Computed values

Se vacancy in chalcopyrite CuAlSe2 [I-42d] was studied in the study of a defect (r²SCAN+rVV10, against HSE06's band edges), where its defect formation energy (DFE) with EF at the center of the band gap, under defect-favoring growth conditions equals 2.40 eV. Within AMSET (on r²SCAN's bands), tetragonal BaCu2S2 [I4_1/amd, tetragonal] (light: 405, lifetime: 1, gap: HSE06, bands: semilocal) is found to have an electron drift mobility in the PV cell of 25.4 cm²/(V s) and a hole drift mobility in the PV cell of 4.4 cm²/(V s). RbSr2AsI2 [P-3m1] was studied in r²SCAN, where its magnetization M equals 0.00 μB/atom. orthorhombic InTe2 [Cmce, orthorhombic] was studied in r²SCAN+rVV10, where its magnetization M equals 0.00 μB/atom. Within PBEsol+DMFT at 600 K with U = 7.5 eV, VO2(M1) [P2_1/c, monoclinic] (u: 7.5, double counting: following, bands: pbesol, kelvin: 600) is found to have a minimum of the magnetic-ion character at the VBM and at the CBM (DMFT, 0 if gapless or if the gap is set by a wide band) of 0.00 %. Mn4AlSnGe [I4/mmm] was studied in r²SCAN, where its mean atomic volume equals 15.6 A^3/atom. triclinic YGeO3 [P-1, triclinic] was studied in r²SCAN, where its formation energy from the elements equals -2.80 eV/atom. monoclinic Ti2O3 [C2/c, monoclinic] was studied in r²SCAN+U, where its theoretical lowest direct bandgap equals 0.88 eV. Within r²SCAN+rVV10, hexagonal BiAl3Te6 [P622, hexagonal] is found to have a magnetization M of 0.00 μB/atom. hexagonal FeSe [P6_3/mmc, hexagonal] was studied in r²SCAN+rVV10, where its volumetric mass density equals 6.38 g cm⁻³, its cohesive energy equals 4.07 eV/atom and its density of states at the Fermi energy equals 0.476 per eV per atom. Experiment gives FeSe (P63/mmc) a density of 6.7 g/cm³ (hexagonal, 298 K). Experiment gives FeSe (P4/nmm) a cohesive energy of 707 kJ/mol (heats of formation). trigonal Al3C [P3, trigonal] was studied in r²SCAN, where its magnetization M equals 0.00 μB/atom. monoclinic HoCdMnScO6 [Pm, monoclinic] was studied in r²SCAN+U, where its volumetric mass density equals 7.00 g cm⁻³.